Simulation summary

formula  case  method  remark  smallest-magnitude principal value of the ⁹⁹Tc hyperfine tensor [MHz]  middle-magnitude principal component of the technetium-99 hyperfine interaction [MHz]  principal value of A(⁹⁹Tc) largest in magnitude [MHz]  ⁹⁹Tc isotropic HFCC from core polarisation alone [MHz]
4H-SiC  Tc-for-Si substitution, 4H polytype, charge 0, spin 1/2, on the quasi-cubic site of Si, about C1 symmetry, nucleus: Tc with 4 C at 1.97 to 2.04 Å, part of the defect and with the most spin  hybrid DFT (HSE06)  transition-metal guests' couplings missed their lab check; the orbital term is left out, and may be large  -20.0  -271  -417  -71.5